Calculations on ZnO (P63mc) with Ge on 6.25% of the Zn sites (2.6×10²¹ cm⁻³) (periodic array of neutral dopants, at the undoped r2SCAN lattice, site symmetry m, no spin-orbit coupling) with HSE06 on r2SCAN geometries (remark: not checked against measurements; the conduction band edge is ill-defined) yield a change in energy on doping of the lowest level arising from the conduction band edge splitting of -1.845 eV, an unfolding weight of the lowest-energy CBM sublevel of 24 %, an energy shift on doping of the second-lowest component of the split conduction band minimum of 0.825 eV and a CB-edge spectral weight in the 2nd-lowest split level of 64 %.
With HSE06 on r2SCAN geometries, we obtain for Ta_Zn-doped Zn₂SnO₄ (P₄₁₂₂) at 6.25% site fraction, 1.5×10²¹ Ta/cm³ (periodic neutral impurity centers of point group 1, first coordination shell of 6 O, pristine r2SCAN lattice vectors, non-SOC calculation) (remark: not checked against measurements) a band center of the minority-spin Ta d impurity band in the conduction band relative to E_VBM of 6.53 eV, an E_min − E_VBM of the minority-spin Ta d level in the conduction band of 6.09 eV, an E_top of the minority-spin Ta d conduction-band level − E_VBM of 7.10 eV, an occupation of the minority-spin Ta d state in the CB of 0.0 % and a localisation on Ta of the minority-spin Ta d level resonant in the conduction band of 41 %.
With r2SCAN on PBEsol geometries, we obtain for Mn solute substituting for W at the 71° mixed dislocation with Burgers vector 1/2⟨111⟩ in tungsten (W) (space group Im-3m) (Burgers vector b = 1/2⟨111⟩, ξ = ⟨111⟩, glide on (110), linear defect density of 1 per 8.2 Å) (remark: this method missed its lab check; relaxed with another moment than this method's) a defect–dislocation binding energy, positive for attraction of 0.86 eV.
Calculations on Mg at the Σ3 symmetric tilt boundary with (111) boundary plane and [1-10] tilt axis in fcc Rh (solute on the Rh site 2.2 Å away from the interface plane, boundary area of 0.75 nm² per solute atom) with DFT (r2SCAN) (remark: this method missed its lab check) yield a solute segregation energy, referenced to a substitutional site in bulk Rh (negative values favour segregation) of -0.10 eV.